DFT results

cubic ScZrRuCo in F-43m, (110) slab, t_film = 4.5 Å / BEEF-vdW / work function Φ: 3.96 eV
tetragonal Ag2CuSbSe4 in I-42m, (100) slab, t_film = 8.6 Å / rev-vdW-DF2 / work function Φ: 5.02 eV
tetragonal NbRh in P4/mmm, (101) slab, t_film = 6.8 Å / DFT (PBEsol) / work function Φ: 4.72 eV
monoclinic Hf3TaNb2C6 in C2/m, (010) slab, t_film = 4.8 Å / rev-vdW-DF2 / work function Φ: 4.07 eV
YCo2Ge2 in I4/mmm, (100) surface, 3.9 Å film / r²SCAN+rVV10 / work function Φ: 4.41 eV
Ba2CoN2 in C2/m, (010) surface, 8.4 Å film / DFT (PBEsol) / work function Φ: 2.59 eV
HfPt4S2Se8, Sb substitutional on Se (site 6 of 8) in a sheet, substituted fraction x = 1/16 / DFT (r2SCAN) (remark: doubtful) / work function Φ: 5.64 eV
rhombohedral TiAl in R-3m, (0001) slab, t_film = 9.1 Å / hybrid DFT (HSE06) / work function Φ: 4.35 eV
BaSr2Ga2Si2 in Immm, (100) surface, 10.4 Å film / hybrid DFT (HSE06) / work function Φ: 3.18 eV
half-Heusler TiNiSb, (110) slab, t_film = 12.5 Å / vdW-DF-C09 / work function Φ: 4.13 eV
tetragonal FePt2 in I4/mmm, (001) slab, t_film = 17.0 Å / WC / work function Φ: 5.25 eV
Mg2LaPd in Cmcm, (001) surface, 12.4 Å film / DFT (r2SCAN) / work function Φ: 3.29 eV
orthorhombic UVC2 in Pnma, (100) slab, t_film = 5.5 Å / DFT (PBEsol) / work function Φ: 3.56 eV
Ti2MoNi in P4/mmm, (110) surface, 4.4 Å film / DFT (r2SCAN) / work function Φ: 4.28 eV
tetragonal Zr3NbCu2 in P4/mmm, (110) slab, t_film = 9.3 Å / r²SCAN+D3(BJ)-ATM / work function Φ: 3.88 eV
Ba6CaMg in I4/mmm, (100) surface, 15.9 Å film / DFT (r2SCAN) / work function Φ: 2.40 eV
NaLiTa2S4 in P-3m1, (10-10) surface, 11.6 Å film / DFT (PBEsol) (remark: doubtful) / work function Φ: 4.31 eV
tetragonal Ta2Ru3IrAl2 in P4mm, (110) slab, t_film = 4.3 Å / HISS / work function Φ: 4.77 eV
HfNb5C4 in C2/m, (100) surface, 13.2 Å film / HSEsol / work function Φ: 4.40 eV
MoReS3Te in Pm, sheet, 3 layers / rVV10 (remark: doubtful) / work function Φ: 4.03 eV
orthorhombic Ti2AlO5 in Cmcm, (001) slab, t_film = 14.5 Å / BLYP+U / work function Φ: 3.20 eV
trigonal NbW4Mo in P3m1, (11-20) slab, t_film = 9.0 Å / MS-B86bl / work function Φ: 4.56 eV
tetragonal ZnIn8 in I4/mmm, (100) slab, t_film = 9.9 Å / DFT (r2SCAN) / work function Φ: 3.90 eV
VW8 in I4/mmm, (110) surface, 19.9 Å film / HSEsol / work function Φ: 4.97 eV
Heusler YAu2In in Fm-3m, (110) slab, t_film = 9.7 Å / hybrid DFT (HSE06) / work function Φ: 3.89 eV
orthorhombic Ta5Pt in Cmmm, (010) slab, t_film = 13.5 Å / hybrid DFT (HSE06) / work function Φ: 4.67 eV
tetragonal RhCo4Al5 in P4/mmm, (101) slab, t_film = 11.2 Å / r²SCAN+rVV10 / work function Φ: 4.14 eV
ZrVSb, (100) film, about 8 Å thick (on the ordered crystal's own axes) / DFT (PBEsol) / work function Φ: 4.22 eV
RhSn2, (101) surface slab, film thickness ~11 Å / DFT (r2SCAN) / work function Φ: 4.45 eV
Ag2ZnF5 in Cmcm, (110) surface, 8.0 Å film / SOGGA / work function Φ: 6.56 eV
tetragonal La4SnSe3 in I4/mmm, (100) slab, t_film = 9.2 Å / DFT (r2SCAN) / work function Φ: 2.81 eV
LaYCu2Si2, (11-20) surface slab, film thickness ~8 Å, plane indexed on the ordered lattice / DFT (PBEsol) / work function Φ: 3.61 eV